Computed values

* In5Ga3P4As4 [Cm]: PBEsol heat of formation -0.23 eV atom⁻¹
* trigonal AlIn₃N₃As [P3m1, trigonal], S substituting for As (SAs), 1-in-4 replacement: PBEsol substitution energy -1.55 eV
* monoclinic ordered Zr₀.₅Ti₀.₅Se₂ [P2/m, monoclinic], Rh substituting for Ti (RhTi), 12.5% Rh-doped: optB88-vdW density of states within about 0.4 eV of the Fermi energy 0.211 states/eV per atom
* BaPtPdAl2 [Cmme]: r²SCAN+SOC (remark: doubtful: it includes the strain energy of another functional's geometry) heat of formation -0.84 eV atom⁻¹
* thortveitite-type In₂Si₂O₇, Y substituting for In (YIn), 1-in-8 replacement: CAM-B3LYP computed largest spacing between adjacent energy levels near the Fermi level 8.209 eV, computed energy gap between occupied and unoccupied states 8.209 eV
* orthorhombic Ag₂S₃ [Fdd2, orthorhombic]: mBEEF computed band-gap energy 1.48 eV
* trigonal Zn₄Au₃Rh₂ [P-3m1, trigonal], neutral Rh-on-Au antisite (RhAu) (next to 6 Rh and 8 Zn), pure-element reservoirs, 36-atom supercell: LDA (remark: doubtful: it includes the strain energy of another functional's geometry) formation energy E_f -0.17 eV
* monoclinic CrW₃Ta₂N₆ [C2/m, monoclinic]: r2SCAN crystallographic density D_x 14.45 g/cm^3, average distance from each atom to its closest neighbor 2.150 Å, a 14.76 Å, unit cell dimension b 2.856 Å, unit-cell edge length c 5.721 Å, ∠(a, c) of the conventional cell 90.03 deg